| Crystal | Space group | System | Method | Remark | ⁷³Ge principal hyperfine coupling constant of smallest magnitude [MHz] | Principal HFCC A(⁷³Ge), intermediate in magnitude [MHz] | Germanium-73 hyperfine interaction along the principal axis of strongest coupling [MHz] |
|---|---|---|---|---|---|---|---|
| zinc-blende SiGe | F-43m | vacancy of Si next to interstitial H, an ordered alloy, charge -1, spin 1, about C3v symmetry, nucleus: Ge with 4 Si at 2.40 Å, 4.06 Å from the atom with the most spin, mean of 3 alike | HSE06 hybrid DFT | the isotropic part lacks core polarization | -2.98 | -3.08 | -5.26 |
| germanium (Ge) | - | divacancy, at the measured lattice, charge -2, spin 1, about C2h symmetry, nucleus: Ge with 4 Ge at 2.45 to 2.52 Å, 2.52 Å from the atom with the most spin, mean of 4 alike | HSE06 hybrid DFT | the ground state is unsure; probably depends on the cell's size; the isotropic part lacks core polarization | -5.32 | -5.49 | -8.42 |
| rutile GeO2 | P42/mnm | vacancy of Ge, charge 0, spin 1, about Cs symmetry, nucleus: Ge with 6 O at 1.73 to 2.17 Å, 2.96 Å from the atom with the most spin | HSE06 hybrid DFT | a lower, rearranged state exists; the state is in doubt; the ground state is unsure; the isotropic part lacks core polarization | 5.19 | 6.32 | 6.46 |